r2SCAN-D4//PBE0-D3(BJ) run on gas-phase reaction Zr(NMe2)3(NEtMe) → Zr(NMe2)3 + NEtMe (remark: not checked against measurements) finished: bond dissociation enthalpy (BDE) at 298 K = 341.5 kJ mol⁻¹
CCSD(T)//PBE0-D3(BJ) run on gas-phase reaction V(NH2)4 → V(NH2)3 + NH2 (remark: not checked against measurements; a large T1 diagnostic) finished: bond dissociation enthalpy (BDE) at 298 K = 333.2 kJ mol⁻¹
ωB97M(2)//PBE0-D3(BJ) run on gas-phase reaction LaCl3(CO) → LaCl3 + CO (remark: not checked against measurements) finished: bond dissociation enthalpy (BDE) at 298 K = 46.4 kJ mol⁻¹
CCSD(T)//PBE0-D3(BJ) run on gas-phase reaction Sn(OMe)2 → Sn(OMe) + OMe (remark: not checked against measurements) finished: bond dissociation enthalpy (BDE) at 298 K = 345.6 kJ mol⁻¹
ωB97M(2)//PBE0-D3(BJ) run on gas-phase reaction ZrPh(NMe2)3 → Zr(NMe2)3 + Ph (remark: not checked against measurements) finished: bond dissociation enthalpy (BDE) at 298 K = 363.0 kJ mol⁻¹
CCSD(T)//PBE0-D3(BJ) run on gas-phase reaction ZrCpI3 → ZrCpI2 + I (remark: not checked against measurements) finished: bond dissociation enthalpy (BDE) at 298 K = 315.8 kJ mol⁻¹
ωB97M(2)//PBE0-D3(BJ) run on the gas-phase reaction TaCl5(NH2Me) → TaCl5 + MeNH2 (remark: not checked against measurements) finished: bond dissociation enthalpy (BDE) at 298 K = 134.4 kJ mol⁻¹
ωB97M-V//PBE0-D3(BJ) run on gas-phase reaction AlMe2I → AlMe2 + I (remark: not checked against measurements) finished: bond dissociation enthalpy (BDE) at 298 K = 360.7 kJ mol⁻¹, Gibbs energy change on reaction at 298 K and 1 bar = 325 kJ mol⁻¹, Gibbs energy change on reaction at 500 K and 1 bar = 299 kJ mol⁻¹, Gibbs energy change on reaction at 700 K and 1 bar = 274 kJ mol⁻¹